Simulation summary

Boltzmann equation in r2SCAN run on chalcopyrite ZnSiAs2 (I-42d) finished: share of the lattice thermal conductivity that is tunnelling between modes at 300 K by the Boltzmann equation in r2SCAN = 0.72 %, ratio of the best direction's lattice thermal conductivity to the worst's at 300 K by the Boltzmann equation in r2SCAN = 1.08, lattice thermal conductivity in its worst direction at 300 K by the Boltzmann equation in r2SCAN = 20.90 W/(m K), mean width of the phonons, as a share of their frequency, in r2SCAN at 300 K = 0.5 %, mean lattice thermal conductivity in r2SCAN at 300 K = 22.01 W/(m K); vs expt.: thermal conductivity = 0.14 W/(cm K), or 14 W/(m K) (300 K)
Boltzmann equation in r2SCAN run on Zn2OS (I-42d) finished: share of the lattice thermal conductivity that is tunnelling between modes at 300 K by the Boltzmann equation in r2SCAN = 0.97 %, ratio of the best direction's lattice thermal conductivity to the worst's at 300 K by the Boltzmann equation in r2SCAN = 1.07, lattice thermal conductivity in its worst direction at 300 K by the Boltzmann equation in r2SCAN = 20.62 W/(m K), mean width of the phonons, as a share of their frequency, at 300 K by the Boltzmann equation in r2SCAN = 1.40 %, mean lattice thermal conductivity in r2SCAN at 300 K = 21.1 W/(m K)
Boltzmann equation in r2SCAN run on ordered CuTe0.5Se1.5 (Cc) finished: share of the lattice thermal conductivity that is tunnelling between modes at 300 K by the Boltzmann equation in r2SCAN = 18.56 %, ratio of the best direction's lattice thermal conductivity to the worst's at 300 K by the Boltzmann equation in r2SCAN = 1.37, lattice thermal conductivity in its worst direction at 300 K by the Boltzmann equation in r2SCAN = 0.82 W/(m K), mean width of the phonons, as a share of their frequency, at 300 K by the Boltzmann equation in r2SCAN = 7.95 %, mean lattice thermal conductivity at 300 K by the Boltzmann equation in r2SCAN = 0.92 W/(m K)
Boltzmann equation in r2SCAN run on MgGeAs2 (I-42d) finished: share of the lattice thermal conductivity that is tunnelling between modes at 300 K by the Boltzmann equation in r2SCAN = 0.97 %, ratio of the best direction's lattice thermal conductivity to the worst's at 300 K by the Boltzmann equation in r2SCAN = 1.12, lattice thermal conductivity in its worst direction at 300 K by the Boltzmann equation in r2SCAN = 15.24 W/(m K), mean width of the phonons, as a share of their frequency, at 300 K by the Boltzmann equation in r2SCAN = 0.60 %, mean lattice thermal conductivity at 300 K by the Boltzmann equation in r2SCAN = 15.85 W/(m K)
Boltzmann equation in r2SCAN run on MnIrO4 (I4_1md) finished: share of the lattice thermal conductivity that is tunnelling between modes at 300 K by the Boltzmann equation in r2SCAN = 1.00 %, mean width of the phonons, as a share of their frequency, in r2SCAN at 300 K = 0.5 %
Boltzmann equation in r2SCAN+rVV10 run on NaSnP (P6_3mc) finished: share of the lattice thermal conductivity that is tunnelling between modes at 300 K by the Boltzmann equation in r2SCAN = 1.84 %, ratio of the best direction's lattice thermal conductivity to the worst's at 300 K by the Boltzmann equation in r2SCAN = 3.08, lattice thermal conductivity in its worst direction at 300 K by the Boltzmann equation in r2SCAN = 1.67 W/(m K), mean width of the phonons, as a share of their frequency, at 300 K by the Boltzmann equation in r2SCAN = 2.88 %, mean lattice thermal conductivity at 300 K by the Boltzmann equation in r2SCAN = 4.00 W/(m K), mean lattice thermal conductivity in r2SCAN with dispersion forces at 300 K in grains of 20 nm = 1.77 W/(m K)
Boltzmann equation in r2SCAN run on gahnite (ZnAl2O4) finished: share of the lattice thermal conductivity that is tunnelling between modes at 300 K by the Boltzmann equation in r2SCAN = 3.31 %, ratio of the best direction's lattice thermal conductivity to the worst's at 300 K by the Boltzmann equation in r2SCAN = 1.00, lattice thermal conductivity in its worst direction at 300 K by the Boltzmann equation in r2SCAN = 29.18 W/(m K), mean width of the phonons, as a share of their frequency, at 300 K by the Boltzmann equation in r2SCAN = 0.79 %, mean lattice thermal conductivity in r2SCAN at 300 K = 29.2 W/(m K); vs expt.: thermal conductivity = 27.3 W/(m K) (ceramic, 97.0% dense, xenon flash)
Boltzmann equation in r2SCAN run on Rb3Ta(O2)4 (I-42m) finished: share of the lattice thermal conductivity that is tunnelling between modes at 300 K by the Boltzmann equation in r2SCAN = 30.76 %, ratio of the best direction's lattice thermal conductivity to the worst's at 300 K by the Boltzmann equation in r2SCAN = 1.11, lattice thermal conductivity in its worst direction at 300 K by the Boltzmann equation in r2SCAN = 0.72 W/(m K), mean width of the phonons, as a share of their frequency, at 300 K by the Boltzmann equation in r2SCAN = 7.30 %, mean lattice thermal conductivity at 300 K by the Boltzmann equation in r2SCAN = 0.77 W/(m K), mean lattice thermal conductivity in r2SCAN at 300 K in grains of 20 nm = 0.607 W/(m K)
Boltzmann equation in r2SCAN run on CaSnO3 (Pnma) finished: share of the lattice thermal conductivity that is tunnelling between modes at 300 K by the Boltzmann equation in r2SCAN = 7.86 %, ratio of the best direction's lattice thermal conductivity to the worst's at 300 K by the Boltzmann equation in r2SCAN = 1.07, lattice thermal conductivity in its worst direction at 300 K by the Boltzmann equation in r2SCAN = 6.58 W/(m K), mean width of the phonons, as a share of their frequency, at 300 K by the Boltzmann equation in r2SCAN = 1.96 %, mean lattice thermal conductivity in r2SCAN at 300 K = 6.86 W/(m K); vs expt.: thermal conductivity = 0.0327 W/(cm K) (ceramic, 318.7 K, sample density 5.08 g/cm3, water absorption 0.57%, longitudinal heat flow)
Boltzmann equation in r2SCAN run on AgCuCdSiTe4 (I-4) finished: share of the lattice thermal conductivity that is tunnelling between modes at 300 K by the Boltzmann equation in r2SCAN = 4.25 %, ratio of the best direction's lattice thermal conductivity to the worst's at 300 K by the Boltzmann equation in r2SCAN = 1.01, lattice thermal conductivity in its worst direction at 300 K by the Boltzmann equation in r2SCAN = 2.00 W/(m K), mean width of the phonons, as a share of their frequency, at 300 K by the Boltzmann equation in r2SCAN = 2.90 %, mean lattice thermal conductivity at 300 K by the Boltzmann equation in r2SCAN = 2.02 W/(m K)
Boltzmann equation in r2SCAN run on langasite-type Ba3Ga3TaSi2O14 finished: share of the lattice thermal conductivity that is tunnelling between modes at 300 K by the Boltzmann equation in r2SCAN = 13.29 %, ratio of the best direction's lattice thermal conductivity to the worst's at 300 K by the Boltzmann equation in r2SCAN = 1.53, lattice thermal conductivity in r2SCAN at 300 K in the worst direction = 2.42 W/(m K), mean width of the phonons, as a share of their frequency, at 300 K by the Boltzmann equation in r2SCAN = 2.40 %, mean lattice thermal conductivity at 300 K by the Boltzmann equation in r2SCAN = 2.86 W/(m K)
Boltzmann equation in r2SCAN+rVV10 run on ZnSc2Se4 (Fd-3m) finished: share of the lattice thermal conductivity that is tunnelling between modes at 300 K by the Boltzmann equation in r2SCAN = 3.57 %, ratio of the best direction's lattice thermal conductivity to the worst's at 300 K by the Boltzmann equation in r2SCAN = 1.00, lattice thermal conductivity in its worst direction at 300 K by the Boltzmann equation in r2SCAN = 6.81 W/(m K), mean width of the phonons, as a share of their frequency, at 300 K by the Boltzmann equation in r2SCAN = 1.26 %, mean lattice thermal conductivity at 300 K by the Boltzmann equation in r2SCAN = 6.81 W/(m K), mean lattice thermal conductivity in r2SCAN with dispersion forces at 300 K in grains of 50 nm = 2.9 W/(m K)
Boltzmann equation in r2SCAN run on chalcopyrite BeSiAs2 (I-42d) finished: share of the lattice thermal conductivity that is tunnelling between modes at 300 K by the Boltzmann equation in r2SCAN = 0.38 %, ratio of the best direction's lattice thermal conductivity to the worst's at 300 K by the Boltzmann equation in r2SCAN = 1.01, lattice thermal conductivity in its worst direction at 300 K by the Boltzmann equation in r2SCAN = 123.53 W/(m K), mean width of the phonons, as a share of their frequency, at 300 K by the Boltzmann equation in r2SCAN = 0.21 %, mean lattice thermal conductivity at 300 K by the Boltzmann equation in r2SCAN = 123.99 W/(m K)
Boltzmann equation in r2SCAN run on Ag2O3 (Fdd2) finished: share of the lattice thermal conductivity that is tunnelling between modes at 300 K by the Boltzmann equation in r2SCAN = 1.60 %, ratio of the best direction's lattice thermal conductivity to the worst's at 300 K by the Boltzmann equation in r2SCAN = 2.58, lattice thermal conductivity in its worst direction at 300 K by the Boltzmann equation in r2SCAN = 12.96 W/(m K), mean width of the phonons, as a share of their frequency, at 300 K by the Boltzmann equation in r2SCAN = 0.54 %, mean lattice thermal conductivity in r2SCAN at 300 K = 23.5 W/(m K)
Boltzmann equation in r2SCAN+rVV10 run on InSnTe (R-3m) finished: share of the lattice thermal conductivity that is tunnelling between modes at 300 K by the Boltzmann equation in r2SCAN = 0.78 %, mean width of the phonons, as a share of their frequency, in r2SCAN at 300 K = 1.2 %
Boltzmann equation in r2SCAN run on BaPtTeO6 (P312) finished: share of the lattice thermal conductivity that is tunnelling between modes at 300 K by the Boltzmann equation in r2SCAN = 1.64 %, ratio of the best direction's lattice thermal conductivity to the worst's at 300 K by the Boltzmann equation in r2SCAN = 2.50, lattice thermal conductivity in its worst direction at 300 K by the Boltzmann equation in r2SCAN = 4.18 W/(m K), mean width of the phonons, as a share of their frequency, at 300 K by the Boltzmann equation in r2SCAN = 0.77 %, mean lattice thermal conductivity in r2SCAN at 300 K = 8.36 W/(m K)
Boltzmann equation in r2SCAN+rVV10 run on half-Heusler TiNiSn finished: share of the lattice thermal conductivity that is tunnelling between modes at 300 K by the Boltzmann equation in r2SCAN = 0.46 %, ratio of the best direction's lattice thermal conductivity to the worst's at 300 K by the Boltzmann equation in r2SCAN = 1.00, lattice thermal conductivity in its worst direction at 300 K by the Boltzmann equation in r2SCAN = 18.60 W/(m K), mean width of the phonons, as a share of their frequency, at 300 K by the Boltzmann equation in r2SCAN = 0.55 %, mean lattice thermal conductivity in r2SCAN with dispersion forces at 300 K = 18.6 W/(m K); vs expt.: thermal conductivity = 7 W/(m K) (half-Heusler, 298 K, as cast, total)
Boltzmann equation in r2SCAN run on Mg2GaSbN4 (Pmn21) finished: share of the lattice thermal conductivity that is tunnelling between modes at 300 K by the Boltzmann equation in r2SCAN = 0.32 %, ratio of the best direction's lattice thermal conductivity to the worst's at 300 K by the Boltzmann equation in r2SCAN = 1.59, lattice thermal conductivity in its worst direction at 300 K by the Boltzmann equation in r2SCAN = 48.17 W/(m K), mean width of the phonons, as a share of their frequency, at 300 K by the Boltzmann equation in r2SCAN = 0.43 %, mean lattice thermal conductivity at 300 K by the Boltzmann equation in r2SCAN = 62.74 W/(m K), mean lattice thermal conductivity in r2SCAN at 300 K in grains of 20 nm = 8.68 W/(m K)
Boltzmann equation in r2SCAN+rVV10 run on Si3As4 (P-43m) finished: share of the lattice thermal conductivity that is tunnelling between modes at 300 K by the Boltzmann equation in r2SCAN = 0.59 %, ratio of the best direction's lattice thermal conductivity to the worst's at 300 K by the Boltzmann equation in r2SCAN = 1.00, lattice thermal conductivity in its worst direction at 300 K by the Boltzmann equation in r2SCAN = 20.43 W/(m K), mean width of the phonons, as a share of their frequency, at 300 K by the Boltzmann equation in r2SCAN = 0.44 %, mean lattice thermal conductivity at 300 K by the Boltzmann equation in r2SCAN = 20.43 W/(m K)
Boltzmann equation in r2SCAN+rVV10 run on Na3SbO4 (P2/c) finished: share of the lattice thermal conductivity that is tunnelling between modes at 300 K by the Boltzmann equation in r2SCAN = 9.36 %, ratio of the best direction's lattice thermal conductivity to the worst's at 300 K by the Boltzmann equation in r2SCAN = 1.56, lattice thermal conductivity in its worst direction at 300 K by the Boltzmann equation in r2SCAN = 3.05 W/(m K), mean width of the phonons, as a share of their frequency, at 300 K by the Boltzmann equation in r2SCAN = 2.39 %, mean lattice thermal conductivity in r2SCAN with dispersion forces at 300 K = 3.92 W/(m K)
Boltzmann equation in r2SCAN+rVV10 run on zircon-type YVO4 finished: share of the lattice thermal conductivity that is tunnelling between modes at 300 K by the Boltzmann equation in r2SCAN = 4.79 %, ratio of the best direction's lattice thermal conductivity to the worst's at 300 K by the Boltzmann equation in r2SCAN = 1.30, lattice thermal conductivity in r2SCAN with dispersion forces at 300 K in the worst direction = 8.32 W/(m K), mean width of the phonons, as a share of their frequency, at 300 K by the Boltzmann equation in r2SCAN = 1.99 %, mean lattice thermal conductivity at 300 K by the Boltzmann equation in r2SCAN = 9.14 W/(m K); vs expt.: thermal conductivity = 9.5 W/(m K) (single crystal, along c, undoped, approximate literature average)
Boltzmann equation in r2SCAN run on chalcopyrite MgGeP2 finished: share of the lattice thermal conductivity that is tunnelling between modes at 300 K by the Boltzmann equation in r2SCAN = 1.00 %, ratio of the best direction's lattice thermal conductivity to the worst's at 300 K by the Boltzmann equation in r2SCAN = 1.15, lattice thermal conductivity in its worst direction at 300 K by the Boltzmann equation in r2SCAN = 22.54 W/(m K), mean width of the phonons, as a share of their frequency, at 300 K by the Boltzmann equation in r2SCAN = 0.70 %, mean lattice thermal conductivity at 300 K by the Boltzmann equation in r2SCAN = 23.64 W/(m K), mean lattice thermal conductivity in r2SCAN at 300 K in grains of 20 nm = 4.75 W/(m K)
Boltzmann equation in r2SCAN run on NaZnAs (P4/nmm) finished: share of the lattice thermal conductivity that is tunnelling between modes at 300 K by the Boltzmann equation in r2SCAN = 6.36 %, ratio of the lattice thermal conductivity in r2SCAN with dispersion forces at 300 K in the best direction to that in the worst = 1.82, lattice thermal conductivity in r2SCAN with dispersion forces at 300 K in the worst direction = 1.70 W/(m K), mean width of the phonons, as a share of their frequency, in r2SCAN with dispersion forces at 300 K = 2.72 %, mean lattice thermal conductivity in r2SCAN (with dispersion forces for layers and chains) at 300 K = 2.63 W/(m K)
Boltzmann equation in r2SCAN run on LiScO2 (I4_1/amd) finished: share of the lattice thermal conductivity that is tunnelling between modes at 300 K by the Boltzmann equation in r2SCAN = 11.59 %, ratio of the best direction's lattice thermal conductivity to the worst's at 300 K by the Boltzmann equation in r2SCAN = 1.05, lattice thermal conductivity in its worst direction at 300 K by the Boltzmann equation in r2SCAN = 5.65 W/(m K), mean width of the phonons, as a share of their frequency, at 300 K by the Boltzmann equation in r2SCAN = 6.28 %, mean lattice thermal conductivity in r2SCAN at 300 K = 5.82 W/(m K)